Simulation summary

Within PBE, a neutral Zn vacancy in ZnO [P42/mnm] (32-atom cell) is found to have a mean outward shift of the defect site's first shell of neighbours of 0.233 Å and a largest shift of a host atom of 0.302 Å.
Si3CGe2(100) surface [#119] (3.6 Å thick layer) was studied in PBE, where its ionization potential equals 4.29 eV.
O substituting for F in Sc2H3F3 [R32] (1 in 12) was studied in SevenNet-l3i5 (machine-learned potential), where its substitution energy equals 1.23 eV.
Within PBEsol, ordered Ta0.5Nb0.5Sb(100) surface [#44] (7.4 Å thick layer) is found to have a work function of 4.41 eV.
zinc-blende BP(110) surface [#216] (8.0 Å thick layer) was studied in r2SCAN (remark: doubtful: it includes the strain energy of another functional's geometry), where its surface energy equals 2.11 J/m².
Experimentally, WSi2 (I4/mmm) has a work function of 4.7 eV (approximate mid-value of reported values). Within PBE, tetragonal WSi2(100) surface (8.1 Å thick layer) is found to have a work function of 4.98 eV.
In3GaSbP3 [#38] was studied in PBEsol, where its shear modulus (Hill average) equals 31.54 GPa, its Young's modulus (Hill average) equals 81.00 GPa, its highest zone-centre vibration of the computed cell equals 322.4 cm⁻¹, its energy of mixing from In3GaSb4 and In3GaP4 in the Amm2 structure equals 16.02 meV/atom, its Poisson's ratio (Hill average) equals 0.284 and its Vickers hardness (empirical estimate) equals 4.763 GPa.
An oxygen dopant on a nitrogen site in In3NAs2 [#156] (on 1 of 4 sublattice sites) was studied in PBEsol, where its density of states within about 0.4 eV of the Fermi level equals 0.135 states/eV per atom.
The (001) surface of Ti2NbCN2 [Immm] (18.3 Å film) was studied in PBE (remark: doubtful: it includes the strain energy of another functional's geometry), where its surface energy equals 2.44 J/m².
Ga2AlBN2As2 [#6] was studied in r2SCAN+rVV10 (remark: doubtful: it includes the strain energy of another functional's geometry), where its energy of mixing from GaAlNAs and GaBNAs in the P3m1 structure equals 53.05 meV/atom.
Within PBEsol, In2C3N6 [#167] is found to have a static permittivity of 9.5.
ordered PbSe0.2Te0.8 [#12] was studied in PBE, where its energy of formation equals -0.44 eV per atom.
Within PBE, beta-Y2Si2O7 [C2/m] is found to have a mean distance from Y to its 6 nearest neighbours of 2.284 Å.
The (100) surface of TiTaCo2Si2 [Pmn21] (5.5 Å film) was studied in PBE (remark: doubtful: it includes the strain energy of another functional's geometry), where its surface energy equals 2.75 J/m².
orthorhombic PdGe(010) surface (5.3 Å thick layer) was studied in optB86b-vdW (remark: doubtful: it includes the strain energy of another functional's geometry), where its surface energy equals 1.35 J/m².
Within GFN1-xTB (tight binding), Nb2Mo2Se3S3 [Pm] is found to have a volume of 18.1 Å³ per atom.
Ba4Te3Se [Pm-3m] was studied in PBEsol, where its calculated band gap equals 1.47 eV.
Within PBEsol, ReW2MoTe8 [#6] is found to have a calculated band gap of 0.00 eV.
Within PBEsol, the (100) surface of NbPSe [Immm] (5.1 Å film) is found to have a surface energy of 1.42 J/m².
A neutral vacancy on the aluminum sublattice in CuAlTi2O6 [#146] (cell size N_atoms = 40) was studied in r2SCAN, where its net spin moment of the cell equals 3 μB and its largest spin moment on one atom equals 0.594 μB.
rutile VO2 [#136] was studied in vdW-DF2, where its density of states within about 0.2 eV of the Fermi level equals 0.475 states/eV per atom, its spin polarisation near the Fermi level equals 98.05 % and its largest spin moment on one atom equals 1.033 μB.
Within optB88-vdW, a free-standing 2D crystal of As [#64] (thickness of 5 layers) is found to have a cleavage energy of 0.48 J/m².
Within PBE, NbWCr2N2(110) surface [#99] (4.2 Å thick layer) (remark: doubtful) is found to have a density of states within about 0.2 eV of the Fermi level of 0.858 states/eV per atom.
Within PBEsol, a (0001)-cut slab of TaGe2 (t ≈ 9 Å, outermost Ge atoms replaced with As) is found to have a work function of 4.48 eV.